formula  space group  functional  remark  energy of formation [eV per atom]  observed
tetragonal ScRu2P2  I4/mmm  OFR2  -  -0.95  -
cubic Hf4NiPd7Zn4  P-43m  DFT-HSE06  -  -0.73  -
Li3CrH6  C2/m  PET-OMat-S (machine-learned potential)  -  -0.23  -
tetragonal Pt3AgCd2  P4/mmm  MS2  doubtful: it includes the strain energy of another functional's geometry  -0.20  -
orthorhombic TiNiSi2  Pmn21  DFT-HSE06  -  -0.58  -
orthorhombic potassium uranate  Cmmm  DFT-r2SCAN  -  -2.79  K2UO4 (I4/mmm): formation enthalpy = -1921.3 kJ/mol (298 K)
orthorhombic Lu2InSi2  Immm  DFT-PBEsol  -  -0.63  -
Pt5Cu  P-6m2  DFT-HSE06  doubtful: it includes the strain energy of another functional's geometry  -0.04  -
rhombohedral Sb2As2Se3Te3  R3m  r²SCAN+D3(BJ)  -  -0.11  -
rhombohedral Ir2AgCu4  R3m  DFT-r2SCAN  -  0.11  -
cubic CuFe2Si  Fm-3m  DFT-r2SCAN  doubtful  0.04  -
rhombohedral In3BP4  R3m  DFT-r2SCAN  -  -0.06  -
rhombohedral Sc4AgNi2Cd  R-3m  DFT (LDA)  doubtful: it includes the strain energy of another functional's geometry  -0.32  -
rhombohedral Sc4AgNi2Mg  R-3m  BEEF-vdW  -  -0.25  -
H4MnP3NS6  R3  DFT-PBEsol  -  -0.34  -
tetragonal Pt2Cu3Al5  P4/mmm  mBEEF  doubtful: it includes the strain energy of another functional's geometry  -0.64  -
tetragonal Mg4CdS4Te  I4/m  DFT-HSE06  doubtful: it includes the strain energy of another functional's geometry  -1.21  -
monoclinic ZrPdGe4  P2/m  DFT (LDA)  doubtful: it includes the strain energy of another functional's geometry  -0.17  -
tetragonal Ba2VO4  I4/mmm  optB86b-vdW  doubtful: it includes the strain energy of another functional's geometry  -2.97  -
Hf3GaN2  Immm  DFT-r2SCAN  -  -1.17  -
rhombohedral Sc2SSe2  R3m  vdW-DF2  -  -1.83  -
α-ThSi2-type LaSi2  I41/amd  PET-MAD-S 1.6 (machine-learned potential)  -  -0.70  formation enthalpy = -44.4 kcal/mol (298 K)
orthorhombic TaCo6Ti5  Cmmm  r²SCAN+rVV10  -  -0.39  -
tetragonal Ti2Ni4AlGa  P4/mmm  MS1  doubtful: the cell isn't fully relaxed  -0.48  -